Crystal  Case  Functional  Remark  Result
nitrogen atom adsorbed on the Si/Ti termination of Ti5Si3(0001)  the most weakly bound atom of an adsorbed layer of 4.2 N atoms/nm² (2 per cell), with the others left on the surface, most stable site  rev-vdW-DF2  metastable, as a structure with one of the layer's atoms under the surface lies lower  largest displacement of a host atom (in the cell, from all its N atoms together) 0.48 Å; strain energy of the host lattice (in the cell, from all its N atoms together) 0.89 eV
atomic nitrogen adsorbed on the aluminum-terminated (110) surface of Al3Ti  the most weakly bound atom of an adsorbed layer of 10.0 N atoms/nm² (7 per cell), with the others left on the surface, most stable site  rev-vdW-DF2  the layer reconstructs the surface, and other reconstructions may be lower; metastable, as a structure with a displaced host atom lies over 1 eV lower  largest displacement of a host atom (in the cell, from all its N atoms together) 1.32 Å; strain energy of the host lattice (in the cell, from all its N atoms together) 5.36 eV
TS geometry for migration of atomic oxygen into the PtSi(011) surface terminated by Si  axes b < a < c, 1.3 O atoms/nm², between its most stable site on the surface and that up to 2.37 Å deep  rev-vdW-DF2  the saddle leads to a state with a displaced host atom  largest displacement of a host atom 1.04 Å; strain energy of the host lattice 2.76 eV
Cu(100) with subsurface interstitial H  the most weakly bound atom of an adsorbed layer of 10.2 H atoms/nm² (6 per cell), with the others left on the surface, most stable site up to 2.15 Å deep  rev-vdW-DF2  a host atom moved far off its site; metastable, as a structure with another adatom moved lies lower  largest displacement of a host atom (in the cell, from all its H atoms together) 1.23 Å; strain energy of the host lattice (in the cell, from all its H atoms together) 0.79 eV
adsorbed H atom on the Mo(100) surface  1.3 H atoms/nm², most stable site  rev-vdW-DF2  -  largest displacement of a host atom 0.41 Å; strain energy of the host lattice 0.07 eV
transition state for diffusion of P into the Mo/Si-terminated tetragonal MoSi2(110) surface  1.9 P atoms/nm², between its most stable site on the surface and that 2.15 to 4.3 Å deep  rev-vdW-DF2  the saddle leads to a state with a displaced host atom  largest displacement of a host atom 0.76 Å; strain energy of the host lattice 4.38 eV